Calculated properties

BiSn₂ScO₆ (space group Imm2) | SevenNet-0 (machine-learned potential) (remark: without LO-TO splitting) | maximum zone-center phonon frequency (no LO-TO splitting): 663 cm-1
BiSb (space group R3m) | PW91 (remark: without LO-TO splitting) | maximum zone-center phonon frequency (no LO-TO splitting): 124 cm-1